Simulation summary

Q: What does r²SCAN give for orthorhombic HfO₂ (space group Pbca, antipolar) (clamped to the polar phase's (111) plane at +3% biaxial strain, in its own lowest orientation) (remark: not checked against measurements)?
A: The energy above the polar Pca2_1 film is 6.0 meV per formula unit.

Task: estimate the HSE06 on r2SCAN+rVV10 geometries result for cerium-doped HfO₂ in the polar Pca2_1 phase, Ce on 6.25% of cation sites (clamped to the polar phase's (001) plane at -3% biaxial strain, in its own lowest orientation, one quasi-random Hf30Ce2O64 cell) (remark: not checked against measurements).
Answer: energy above the polar Pca2_1 film -72.9 meV per formula unit

Q: What does HSE06 on r2SCAN+rVV10 geometries give for P21/c Hf₀.₅Zr₀.₅O₂ with 6.25% of the cations replaced by Y, charge-balanced by O vacancies at 1.56% site concentration (clamped to the polar phase's (111) plane at 0% biaxial strain, in its own lowest orientation, one quasi-random Hf15Zr15Y2O63 cell) (remark: not checked against measurements; the monoclinic phase is strongly distorted)?
A: The energy above the polar Pca2_1 film is 16.1 meV per formula unit.

Task: estimate the HSE06 on r2SCAN+rVV10 geometries result for antipolar orthorhombic (Pbca) HfO2 with Ca on 3.12% of the cation sites and compensating vacancies on 1.56% of the O sites (clamped to the polar phase's (001) plane at -1% biaxial strain, in its own lowest orientation, one quasi-random Hf31CaO63 cell) (remark: not checked against measurements).
Answer: energy above the polar Pca2_1 film -19.9 meV per formula unit

Task: estimate the r2SCAN+rVV10 result for charge-compensated La-doped tetragonal Hf₀.₅Zr₀.₅O₂ (P42/nmc) with La on 6.25% of cation sites and vacancies on 1.56% of O sites (clamped to the polar phase's (111) plane at +3% biaxial strain, in its own lowest orientation, one quasi-random Hf15Zr15La2O63 cell) (remark: this method missed its lab check; the tetragonal cell is distorted, and is tetragonal only on average).
Answer: energy above the polar Pca2_1 film 5.5 meV per formula unit

Task: estimate the r2SCAN+rVV10 result for polar orthorhombic (Pca21) Hf₀.₅Zr₀.₅O₂ with Ca on 3.12% of the cation sites and compensating vacancies on 1.56% of the O sites (clamped to the polar phase's (111) plane at 0% biaxial strain, in its own lowest orientation, one quasi-random Zr16Hf15CaO63 cell) (remark: not checked against measurements).
Answer: energy above the polar Pca2_1 film 0.0 meV per formula unit

Q: What does r2SCAN+rVV10 give for antipolar orthorhombic (Pbca) HfO2 with Al on 6.25% of the cation sites and compensating vacancies on 1.56% of the O sites (clamped to the polar phase's (001) plane at -2% biaxial strain, in its own lowest orientation, one quasi-random Hf30Al2O63 cell) (remark: not checked against measurements)?
A: The energy above the polar Pca2_1 film is -24.9 meV per formula unit.

Task: estimate the GGA-PBEsol result for Ti-doped t-HfO₂ (P42/nmc, 6.25% Ti on cation sites) (clamped to the polar phase's (111) plane at -3% biaxial strain, in its own lowest orientation, one quasi-random Hf30Ti2O64 cell) (remark: the same calculation in r2SCAN+rVV10 missed its lab check; the tetragonal cell is distorted, and is tetragonal only on average).
Answer: energy above the polar Pca2_1 film -23.0 meV per formula unit